{"compound": "(20-21)-oriented AlNb2N3 surface", "space_group": "P6_3/mmc, #194", "method": "DFT-r2SCAN", "surface energy [J/m2]": 2.63}
{"compound": "NdYAl2O6", "space_group": "P2_1/m, #11", "method": "DFT-r2SCAN", "volume [Å³/atom]": 10.4}
{"compound": "TaO", "space_group": "Pm-3m", "system": "(111) surface", "method": "DFT-r2SCAN", "surface energy [J/m2]": 2.41}
{"compound": "tetragonal spinel CuRh2O4", "system": "neutral Va_O center", "method": "DFT-r2SCAN", "change of the net moment by a vacancy [μB]": -0.05}